Calculated properties

According to r2SCAN+U, with HSE06's ε∞, Fe$_2$P$_3$O$_{10}$ (space group P2$_1$/m) has a static dielectric constant of 18.
According to AMSET without the carriers' screening of phonons (r2SCAN's bands fitted to HSE06's, with spin-orbit coupling), CuCd2AlSe2S2 (space group Cm) has an AMSET electron drift mobility at T = 600 K of 71 cm²/Vs, a maximum n-type power factor at 600 K (AMSET) of 3.6 μW/(cm K²), a Seebeck coefficient calculated with AMSET at 600 K and an electron concentration of 10¹⁹ cm⁻³ of -192 uV/K, a maximum figure of merit zT under electron doping at 600 K using an assumed lattice thermal conductivity of 0.19, an electron drift mobility along the second-best axis at T = 600 K from AMSET of 72 cm²/Vs and a polar optical phonon scattering rate of electrons in the pure crystal at 600 K of 111.2 per ps.
At the derived from AMSET without the carriers' screening of phonons (r2SCAN's bands fitted to HSE06's, with spin-orbit coupling), and from the phonons' Boltzmann equation (r2SCAN) level, Ag$_2$MgSiSe$_4$ (space group I$\bar{4}$) (temperature: 600, bands: hse06, carriers: electrons, doping: 19) shows a peak n-type ZT at 600 K with the lattice thermal conductivity scaled from 300 K of 0.591.
At the r2SCAN level, orthorhombic perovskite SrSnO$_3$ (space group Pnma) shows a bulk modulus of 162 GPa.
At the r2SCAN level, TaNi2 (space group I4/mmm) shows a bulk modulus of 235 GPa.
According to r2SCAN+rVV10, Zn5SeS4 (space group I-4m2) has an E$_{form}$ of -0.9 eV per atom.
According to r2SCAN+rVV10, HfGeTe$_4$ (space group Cmc2$_1$) has a net magnetization of 0.0 Bohr magnetons per atom.
According to r2SCAN+rVV10, AuScS2 (space group R-3m) has a shear elastic modulus of 17 GPa and a Young's modulus (Y) of 48 GPa.
At the Boltzmann equation in PET-MAD, on a structure that the potential relaxed and DFT didn't level, Hf$_2$O(AsO$_4$)$_2$ (space group C2/m) (temperature: 300) shows a Tr(κ$_L$)/3 at 300 K (BTE, ML interatomic potential) of 3.65 W m⁻¹ K⁻¹, a maximum directional lattice thermal conductivity κ$_{lat}$ at T = 300 K (BTE with MLIP force constants) of 5.08 W m⁻¹ K⁻¹, a phonon thermal conductivity κ$_{ph}$ in the direction where it is lowest, from the Boltzmann equation with an ML potential at 300 K of 2.18 W m⁻¹ K⁻¹, a highest-to-lowest directional ratio of lattice thermal conductivity κ$_l$ at 300 K obtained by solving the BTE with a machine learning potential (MLP) of 2.34, an average lattice thermal conductivity without isotope scattering at 300 K from the Boltzmann transport equation with a machine-learned interatomic potential of 3.65 W m⁻¹ K⁻¹ and a mode-averaged relative phonon linewidth ⟨Γ/ω⟩ (MLFF + BTE, 300 K) of 2.66 %.
According to G0W0@r2SCAN, Al$_2$GeS (space group I$\bar{4}$2d) has a calculated minimum direct G0W0 band gap without excitonic effects of 2.41 eV.
According to r2SCAN, the (100) NaCl-type KH surface has a surface energy σ of 0.2 J m-2.
At the OFR2 level, L10 NiPt shows an E$_{form}$ of -0.1 eV per atom. In experiments on Pt0.5Ni0.5 (alloy, Fm-3m), the formation enthalpy is -9.264 kJ/mol (298 K, solid solution, from solid Pt and Ni).
At the r2SCAN+rVV10 level, Li$_2$SiS$_3$ (space group Cc) shows a mean atomic volume of 19 Å^3/atom.
According to r2SCAN, MgBeTe2 (space group Pna21) has a net magnetization of 0.0 Bohr magnetons per atom.
At the r2SCAN level, the (110) Ti$_4$Rh$_3$ surface (space group I4/mmm) shows a surface energy σ of 1.9 J m-2.
At the Boltzmann equation in PET-MAD, on a structure that the potential relaxed and DFT didn't level, CdIn$_2$S$_4$ (space group Fd$\bar{3}$m) (temperature: 300) shows a relative weight of the Wigner coherence term in κ$_{lat}$ at 300 K (BTE with an ML interatomic potential) of 7.67 %, a Γ$_{4ph}$/Γ$_{total}$ of heat-carrying modes (300 K, BTE, ML potential) of 7.2 %, a phonon mean free path at which the normalized cumulative κ$_L$ reaches 0.5 (BTE with an MLFF, T = 300 K) of 100.5 nm, a κ$_{ph}$(300 K) along a from Boltzmann transport with a machine-learned force field of 4.65 W m⁻¹ K⁻¹, a κ$_{lat}$ along the b axis at 300 K from the phonon Boltzmann equation with a machine-learned potential of 4.65 W m⁻¹ K⁻¹ and a lattice thermal conductivity along the c axis at 300 K (BTE, MLIP) of 4.65 W m⁻¹ K⁻¹.